DFT results

[PET-OMat-S (machine-learned potential)] ordered Cd0.5Zn0.5Se in P3m1: shear modulus (Hill average) = 19.17 GPa, Young's modulus (Hill average) = 50.81 GPa, elastic constant C11 = 72.51 GPa, elastic constant C12 = 37.07 GPa, elastic constant C13 = 31.75 GPa, elastic constant C33 = 91.29 GPa
[DFT (LDA)] ordered Sn0.625Si0.375 in P-43m: shear modulus (Hill average) = 37.83 GPa, Young's modulus (Hill average) = 93.68 GPa, elastic constant C11 = 96.81 GPa, elastic constant C12 = 41.06 GPa, elastic constant C44 = 46.42 GPa, Poisson's ratio (Hill average) = 0.238
[MACE-MPA-0+D3(BJ) (machine-learned potential)] Al4TeSeS2 in P3m1, on the lattice of Ga4TeSeS2: shear modulus (Hill average) = 15.35 GPa, Young's modulus (Hill average) = 39.60 GPa, elastic constant C11 = 59.58 GPa, elastic constant C12 = 22.27 GPa, elastic constant C13 = 19.66 GPa, elastic constant C33 = 44.07 GPa
[r2SCAN+D3(BJ)] rock-salt SrTe in Fm-3m: shear modulus (Hill average) = 23.35 GPa, Young's modulus (Hill average) = 57.82 GPa, elastic constant C11 = 89.10 GPa, elastic constant C12 = 10.64 GPa, elastic constant C44 = 16.27 GPa
[DFT-PBEsol] 2H-GaAs: shear modulus (Hill average) = 42.77 GPa, Young's modulus (Hill average) = 106.5 GPa, elastic constant C11 = 132.9 GPa, elastic constant C12 = 45.27 GPa, elastic constant C13 = 29.13 GPa; vs lab value: GaAs (F-43m): Young's modulus 119 GPa (single crystal); GaAs (zincblende, F-43m): shear modulus 48.8 GPa (isotropic polycrystal average)
[DFT (LDA)] ordered HgS0.75Te0.25 in I-42m, Fmm2 order: shear modulus (Hill average) = 14.64 GPa, Young's modulus (Hill average) = 40.49 GPa, highest zone-centre vibration of the computed cell = 269.4 cm⁻¹, energy relative to the P-4m2 order = -3.781 meV/atom, Poisson's ratio (Hill average) = 0.383, longitudinal speed of sound in a polycrystal = 3.111 km/s
[PET-OMat-S (machine-learned potential)] MgY4ScRh2 in R-3m: shear modulus (Hill average) = 16.20 GPa, Young's modulus (Hill average) = 44.70 GPa, elastic constant C11 = 87.91 GPa, elastic constant C12 = 57.93 GPa, elastic constant C13 = 52.05 GPa, elastic constant C33 = 67.74 GPa
[DFT (LDA)] SnSi7 in P-43m: shear modulus (Hill average) = 53.88 GPa, Young's modulus (Hill average) = 133.3 GPa, elastic constant C11 = 138.6 GPa, elastic constant C12 = 57.34 GPa, elastic constant C44 = 65.07 GPa
[DFT-PBE] Zn5C2Te in P-62m: shear modulus (Hill average) = 31.13 GPa, Young's modulus (Hill average) = 81.53 GPa, elastic constant C11 = 102.3 GPa, elastic constant C12 = 51.50 GPa, elastic constant C13 = 28.58 GPa, elastic constant C33 = 249.3 GPa
[DFT-PBEsol] Cs2HgTe2 in Pbam: shear modulus (Hill average) = 4.71 GPa, Young's modulus (Hill average) = 12.31 GPa, Poisson's ratio (Hill average) = 0.307, longitudinal speed of sound in a polycrystal = 1.821 km/s, transverse speed of sound in a polycrystal = 0.960 km/s
[SevenNet-0+D3(BJ) (machine-learned potential)] KLaSn2O6 in Amm2: shear modulus (Hill average) = 75.66 GPa, Young's modulus (Hill average) = 192.8 GPa, Poisson's ratio (Hill average) = 0.274, longitudinal speed of sound in a polycrystal = 6.234 km/s, transverse speed of sound in a polycrystal = 3.478 km/s, elastic Debye temperature = 483.2 K
[PET-OMAD-S+D3(BJ) (machine-learned potential)] Y2Sc3InN6 in C2/m: shear modulus (Hill average) = 125.1 GPa, Young's modulus (Hill average) = 308.1 GPa
[r2SCAN+D3(BJ)] Ca2H2ClBr in P4mm: shear modulus (Hill average) = 26.36 GPa, Young's modulus (Hill average) = 64.77 GPa, elastic constant C11 = 100.2 GPa, elastic constant C12 = 22.66 GPa, elastic constant C13 = 30.53 GPa
[SevenNet-0 (machine-learned potential)] ThSbTe in P4/nmm: shear modulus (Hill average) = 20.41 GPa, Young's modulus (Hill average) = 55.35 GPa, elastic constant C11 = 81.48 GPa, elastic constant C12 = 61.44 GPa, elastic constant C13 = 47.80 GPa, elastic constant C33 = 98.41 GPa
[DFT-PBEsol] TiO2 in Fd-3m: shear modulus (Hill average) = 76.10 GPa, Young's modulus (Hill average) = 186.3 GPa, elastic constant C11 = 181.1 GPa, elastic constant C12 = 78.12 GPa, elastic constant C44 = 98.92 GPa; vs lab value: TiO2 (rutile, P42/mnm): shear modulus 112.04 GPa (single crystal, 298 K, Hill average from single-crystal constants, ultrasonic pulse); TiO2 (tetragonal): Young's modulus 280 GPa
[DFT-r2SCAN] CSi3 in P-4m2: shear modulus (Hill average) = 94.63 GPa, Young's modulus (Hill average) = 229.3 GPa, elastic constant C11 = 227.5 GPa, elastic constant C12 = 74.83 GPa, elastic constant C13 = 82.42 GPa, elastic constant C33 = 260.9 GPa